First-principles data

r2SCAN+rVV10 predicts that TiS2 [R-3m] has a per-atom electron population of the occupied Ti(3d) states of 2.6, a per-atom electron population of the occupied S(3p) states of 4.5 and an occupied S 3p band center relative to the valence band maximum of -2.99 eV.
r2SCAN predicts that CaYPdGa intermetallic [Amm2] has a per-atom electron population of the occupied Y(4d) states of 1.9, a barycentre of the filled part of the Y 4d band referenced to the Fermi energy of -1.86 eV, a per-atom electron population of the occupied Pd(4d) states of 9.4, a barycentre of the filled part of the Pd 4d band referenced to the Fermi energy of -3.27 eV, a per-atom electron population of the occupied Ga(4s) states of 1.4 and a barycentre of the filled part of the Ga 4s band referenced to the Fermi energy of -6.21 eV.
r2SCAN predicts that LaFeNiSi$_{2}$ (lanthanum iron nickel silicide) [I$\bar{4}$m2] has a per-atom electron population of the occupied Ni(3d) states of 8.9, a barycentre of the filled part of the Ni 3d band referenced to the Fermi energy of -2.13 eV, a per-atom electron population of the occupied Si(3p) states of 3.1 and a barycentre of the filled part of the Si 3p band referenced to the Fermi energy of -3.11 eV.
r2SCAN predicts that YZrRh intermetallic [Pnma] has a per-atom electron population of the occupied Y(4d) states of 2.0, a barycentre of the filled part of the Y 4d band referenced to the Fermi energy of -1.87 eV, a per-atom electron population of the occupied Zr(4d) states of 3.0, a barycentre of the filled part of the Zr 4d band referenced to the Fermi energy of -1.97 eV, a per-atom electron population of the occupied Rh(4d) states of 8.3 and a barycentre of the filled part of the Rh 4d band referenced to the Fermi energy of -2.89 eV.
r2SCAN gives LaRh$_{2}$Ga$_{5}$ intermetallic [Immm] a per-atom electron population of the occupied Ga(4s) states of 1.1, a barycentre of the filled part of the Ga 4s band referenced to the Fermi energy of -6.68 eV, a per-atom electron population of the occupied Ga(4p) states of 2.0 and a barycentre of the filled part of the Ga 4p band referenced to the Fermi energy of -3.51 eV.
r2SCAN predicts that Mg$_{2}$ZnGa intermetallic [P2$_{1}$/m] has a per-atom electron population of the occupied Zn(3d) states of 10, a barycentre of the filled part of the Zn 3d band referenced to the Fermi energy of -7.73 eV, a per-atom electron population of the occupied Ga(4s) states of 1.7, a barycentre of the filled part of the Ga 4s band referenced to the Fermi energy of -6.59 eV, a per-atom electron population of the occupied Ga(4p) states of 3.7 and a barycentre of the filled part of the Ga 4p band referenced to the Fermi energy of -2.76 eV.
r2SCAN+rVV10 predicts that C$_{6}$H$_{8}$N$_{2}$O$_{4}$ [P2$_{1}$/c] has a per-atom electron population of the occupied C(2p) states of 2.8, an occupied C 2p band center relative to the valence band maximum of -4.41 eV, a per-atom electron population of the occupied H(1s) states of 0.6, an occupied H 1s band center relative to the valence band maximum of -4.54 eV, a per-atom electron population of the occupied O(2p) states of 4.4 and an occupied O 2p band center relative to the valence band maximum of -3.13 eV.
r2SCAN gives Zr3PdPt2Zn3 [P-62m] a per-atom electron population of the occupied Zn(3d) states of 9.9 and a barycentre of the filled part of the Zn 3d band referenced to the Fermi energy of -7.28 eV.
r2SCAN predicts that Zr$_{3}$CoIr intermetallic [C2/m] has a per-atom electron population of the occupied Zr(4d) states of 3.1, a barycentre of the filled part of the Zr 4d band referenced to the Fermi energy of -2.13 eV, a per-atom electron population of the occupied Co(3d) states of 7.9, a barycentre of the filled part of the Co 3d band referenced to the Fermi energy of -2.05 eV, a per-atom electron population of the occupied Ir(5d) states of 7.9 and a barycentre of the filled part of the Ir 5d band referenced to the Fermi energy of -3.37 eV.
r2SCAN+rVV10 predicts that CsLiPaTe$_{4}$ (cesium lithium protactinium telluride) [P2$_{1}$/m] has a per-atom electron population of the occupied Cs(5p) states of 6.0, a barycentre of the filled part of the Cs 5p band referenced to the Fermi energy of -9.13 eV, a per-atom electron population of the occupied Pa(6d) states of 2.9, a per-atom electron population of the occupied Pa(5f) states of 1.8, a barycentre of the filled part of the Pa 5f band referenced to the Fermi energy of -1.59 eV and a per-atom electron population of the occupied Te(5s) states of 1.7.
r2SCAN+rVV10 gives Ba$_{3}$GaAs$_{3}$ (barium gallium arsenide) [Pnma] a per-atom electron population of the occupied Ba(5p) states of 6.0, an occupied Ba 5p band center relative to the valence band maximum of -13.19 eV, a per-atom electron population of the occupied Ga(4s) states of 1.1, an occupied Ga 4s band center relative to the valence band maximum of -6.72 eV, a per-atom electron population of the occupied Ga(4p) states of 2.1 and a per-atom electron population of the occupied As(4s) states of 1.7.
r2SCAN predicts that Sr$_{2}$AuGa$_{7}$ intermetallic [P$\bar{4}$m2] has a per-atom electron population of the occupied Au(5d) states of 9.6, a barycentre of the filled part of the Au 5d band referenced to the Fermi energy of -4.99 eV, a per-atom electron population of the occupied Ga(4s) states of 1.1, a barycentre of the filled part of the Ga 4s band referenced to the Fermi energy of -6.60 eV, a per-atom electron population of the occupied Ga(4p) states of 2.3 and a barycentre of the filled part of the Ga 4p band referenced to the Fermi energy of -3.31 eV.
r2SCAN+rVV10 gives C$_{8}$H$_{9}$BCuF$_{6}$N$_{4}$ [P4/nbm] a per-atom electron population of the occupied N(2p) states of 3.2, an occupied N 2p band center relative to the valence band maximum of -5.52 eV, a per-atom electron population of the occupied H(1s) states of 0.6, an occupied H 1s band center relative to the valence band maximum of -6.71 eV, a per-atom electron population of the occupied F(2p) states of 5.6 and an occupied F 2p band center relative to the valence band maximum of -4.28 eV.
r2SCAN gives Ca$_{2}$IrAu intermetallic [P4/mmm] a per-atom electron population of the occupied Ir(5d) states of 8.7, a barycentre of the filled part of the Ir 5d band referenced to the Fermi energy of -1.75 eV, a per-atom electron population of the occupied Au(5d) states of 9.9 and a barycentre of the filled part of the Au 5d band referenced to the Fermi energy of -4.73 eV.
r2SCAN predicts that Bi$_{3}$GaO$_{6}$ (bismuth gallium oxide) [Cmc2$_{1}$] has a per-atom electron population of the occupied Bi(6s) states of 1.8, an occupied Bi 6s band center relative to the valence band maximum of -8.11 eV, a per-atom electron population of the occupied Bi(6p) states of 1.3, an occupied Bi 6p band center relative to the valence band maximum of -3.56 eV, a per-atom electron population of the occupied Ga(4s) states of 0.5 and an occupied Ga 4s band center relative to the valence band maximum of -5.48 eV.
r2SCAN+U gives PbCd$_{2}$MnO$_{6}$ (lead cadmium manganese oxide) [P2$_{1}$/c] a per-atom electron population of the occupied Mn(3d) states of 4.8, an occupied Mn 3d band center relative to the valence band maximum of -3.70 eV, a per-atom electron population of the occupied O(2p) states of 5.0 and an occupied O 2p band center relative to the valence band maximum of -2.19 eV.
r2SCAN+rVV10 predicts that Ba$_{2}$ScGaS$_{5}$ (barium scandium gallium sulfide) [Cmc2$_{1}$] has a per-atom electron population of the occupied S(3p) states of 5.0 and an occupied S 3p band center relative to the valence band maximum of -1.62 eV.
r2SCAN+rVV10 gives RbTmS$_{2}$ (rubidium thulium sulfide) [R$\bar{3}$m] a per-atom electron population of the occupied Rb(4p) states of 6.0, an occupied Rb 4p band center relative to the valence band maximum of -10.25 eV, a per-atom electron population of the occupied Tm(5d) states of 1.8, a per-atom electron population of the occupied S(3p) states of 4.9 and an occupied S 3p band center relative to the valence band maximum of -1.53 eV.
r2SCAN+rVV10 predicts that Sr4SeS3 [P4/mmm] has a per-atom electron population of the occupied Se(4p) states of 5.5, an occupied Se 4p band center relative to the valence band maximum of -1.11 eV, a per-atom electron population of the occupied S(3p) states of 5.5 and an occupied S 3p band center relative to the valence band maximum of -1.19 eV.
r2SCAN predicts that Cu(O$_{2}$)(SeO$_{3}$) [P2$_{1}$/c] has a per-atom electron population of the occupied Cu(3d) states of 9.2, an occupied Cu 3d band center relative to the valence band maximum of -1.86 eV, a per-atom electron population of the occupied Se(4p) states of 2.1, an occupied Se 4p band center relative to the valence band maximum of -4.94 eV, a per-atom electron population of the occupied O(2p) states of 4.5 and an occupied O 2p band center relative to the valence band maximum of -3.88 eV.
r2SCAN gives La$_{8}$Mg$_{2}$Zn intermetallic [C2/m] a per-atom electron population of the occupied La(5d) states of 2.5, a barycentre of the filled part of the La 5d band referenced to the Fermi energy of -0.93 eV, a per-atom electron population of the occupied La(4f) states of 0.1, a barycentre of the filled part of the La 4f band referenced to the Fermi energy of -0.59 eV, a per-atom electron population of the occupied Zn(3d) states of 10 and a barycentre of the filled part of the Zn 3d band referenced to the Fermi energy of -6.92 eV.
r2SCAN+rVV10 gives CuPtTe$_{4}$ (copper platinum telluride) [P2/m] a per-atom electron population of the occupied Te(5p) states of 4.2 and a barycentre of the filled part of the Te 5p band referenced to the Fermi energy of -3.32 eV.
r2SCAN gives Sc$_{2}$TaWC$_{4}$ (scandium tantalum tungsten carbide) [P2/m] a per-atom electron population of the occupied Sc(3d) states of 1.8, a per-atom electron population of the occupied Ta(5d) states of 3.6, a per-atom electron population of the occupied W(5d) states of 4.4, a per-atom electron population of the occupied C(2p) states of 3.4 and a barycentre of the filled part of the C 2p band referenced to the Fermi energy of -3.60 eV.
r2SCAN predicts that Mg$_{2}$Au$_{4}$ZnIn intermetallic [R$\bar{3}$m] has a per-atom electron population of the occupied In(5p) states of 2.9 and a barycentre of the filled part of the In 5p band referenced to the Fermi energy of -3.78 eV.